First-principles data

Rb₁₂Zn₁₇GeS₂₄ (C2, monoclinic) | hybrid DFT (HSE06) | bandgap calculated with spin–orbit coupling (SOC): 2.90 eV
Ba₂HgTeO₆ (C2/m, monoclinic) | DFT (r2SCAN) (remark: no self-trapped carrier was found) | self-trapping energy EST for electrons: 0.00 eV
Ti₂GaGe (P4/mmm, tetragonal) | DFT (LDA) | mean atomic volume: 15 Å3/atom
Na₈Ta₉N₁₈ (C2/m, monoclinic), (111̄) slab | DFT (r2SCAN) | workfunction: 4.1 eV
Al₂SnO₄ (Cm, monoclinic) | DFT (r2SCAN) | mean atomic volume: 14 Å3/atom
TaFeB (P6̄2m, hexagonal) | DFT (r2SCAN) | formation energy per atom: -0.6 eV per atom
InCr₂Ti₃N₄ (P6₃/mmc, hexagonal) | DFT (r2SCAN) | calculated VBM–CBM gap: 0.0 eV
BaMo₂O₅F₄ (P2₁, monoclinic), (001) slab | r2SCAN+rVV10 | semilocal IP: 8.46 eV | depth of the conduction band minimum below the vacuum level in semilocal DFT: 5.75 eV
Mg₂GeSeBr₂Cl₂ (P3m1, trigonal) | hybrid DFT (HSE06) | calculated VBM–CBM gap: 2.8 eV
WTc₃ (P6₃/mmc, hexagonal), (202̄1) slab | DFT (r2SCAN) | workfunction: 4.8 eV
Cu₄Hf₃S₈ (P4₃32, cubic) | r2SCAN+rVV10 | formation energy per atom: -1.2 eV per atom
KPd11Ag24 (Cm) | DFT (r2SCAN) | bulk modulus K: 113 GPa